{"formula": "Rb2CuFeF6", "sg": "Fm-3m", "xc": "DFT-r2SCAN", "volume [Å³ per atom]": 14}
{"formula": "La3Mo4O16F", "sg": "P-1", "xc": "r2SCAN+rVV10", "volume [Å³ per atom]": 15}